Calculated properties

crystal; symmetry; method; remark; result
RbIn; Fd-3m; DFT (PBEsol); -; "⟨vF⟩ 4.201 10⁵ m/s; modulus of rigidity (Hill average) 8.20 GPa; Young's modulus (Voigt–Reuss–Hill average) 21.03 GPa; C11 30.33 GPa; C12 9.01 GPa; C44 6.87 GPa"
La2S3; P-3m1; DFT (PBEsol); without LO-TO splitting; ω_max(Γ) 268 1/cm